ZrSiC2 [R3m]
functional: PBE+rVV10L
CBM effective mass: 0.49 m_0

ordered Cd₀.₄Hg₀.₂Zn₀.₄S [R3m]
functional: LDA
CBM effective mass: 0.07 m_0

Ti2Pt2GeSi [R3m]
functional: r²SCAN+rVV10+SOC
CBM effective mass: 0.58 m_0

SnSi₃CGe₃ [Cm]
functional: BLYP
CBM effective mass: 0.27 m_0

Bi₂S₃, 2D sheet
functional: PBE
CBM effective mass: 0.15 m_0

ordered In₁.₅Al₀.₅O₃ [Cm]
functional: r2SCAN
CBM effective mass: 0.23 m_0

ordered MoS₁.₅Se₀.₅ [P2₁/m], 2D sheet, layer count 2
functional: rev-vdW-DF2
remark: doubtful
CBM effective mass: 0.63 m_0

BiInSe₃ [R3m]
functional: PBE+D3(BJ)
remark: doubtful
CBM effective mass: 0.18 m_0

ordered Si₀.₅Ge₂.₅N₄ [R-3m]
functional: revPBE+D3
CBM effective mass: 0.32 m_0

MgGe₂O₅ [P-1]
functional: PBEsol
CBM effective mass: 0.31 m_0

Pb6SeS2Te3 [Cm]
functional: r2SCAN
remark: doubtful
CBM effective mass: 0.18 m_0

Cs₂NaTaS₄ [Fddd]
functional: PBE
CBM effective mass: 1.41 m_0